Calculated properties

At the r2SCAN level, interstitial Mn in wurtzite AlN in P63mc (charge +1) shows a Mn–Al distance (4th to 6th nearest Al atoms) of 2.50 Å and a bond-stretching force constant k between Mn and its 4th through 6th closest Al atoms of 2.7 eV/Å².